Simulation summary

Ti3C2N (I4/mmm) / GGA-PBEsol / basal-plane resistivity scaling figure of merit (ρ0λ) 11.66 10⁻¹⁶ Ω m² / ρλ product along [001] 11.46 10⁻¹⁶ Ω m² / VRH Poisson's ratio 0.203 / vL (polycrystal) 10.36 km/s / isotropic aggregate VS 6.324 km/s / Debye temperature ΘD from the average sound velocity 975.5 K
tungsten, uniaxial strain ∥ [111]: +1% / TM / basal-plane resistivity scaling figure of merit (ρ0λ) 8.887 10⁻¹⁶ Ω m² / ρλ product along [001] 8.995 10⁻¹⁶ Ω m² / ΔE vs. the undeformed cell 1.502 meV per atom / applied uniaxial stress (σ > 0 for tension) 3.474 GPa